Simulation summary

## Si$_2$Cl$_6$ adsorbed on amorphous HfO$_2$ with 6.7 F per nm², non-dissociative adsorption, θ = 0.84 nm⁻²
r2SCAN+rVV10 results
remark: one small patch, and a learned potential made the glass; the surface is metastable, as it has a lower form; at best metastable, as a reacted form is lower in r2SCAN+rVV10
distortion energy of the surface on adsorption: 0.14 eV
energy cost of distorting the adsorbate from its free geometry to its adsorbed geometry: 0.15 eV
interaction energy of the deformed adsorbate and surface: -1.38 eV
nonlocal dispersion component of E$_{ads}$: -0.63 eV

## C$_2$H$_4$ on the fluorinated rutile SnO$_2$(110) surface carrying 4.7 terminal and 4.7 bridging F atoms per nm², non-dissociative adsorption, θ = 0.78 nm⁻²
r2SCAN+rVV10 results
distortion energy of the surface on adsorption: 0.04 eV
energy cost of distorting the adsorbate from its free geometry to its adsorbed geometry: 0.01 eV
interaction energy of the deformed adsorbate and surface: -0.48 eV
nonlocal dispersion component of E$_{ads}$: -0.18 eV
ΔZPE of adsorption: 0.04 eV
maximum harmonic frequency of the adsorbate: 3230 cm⁻¹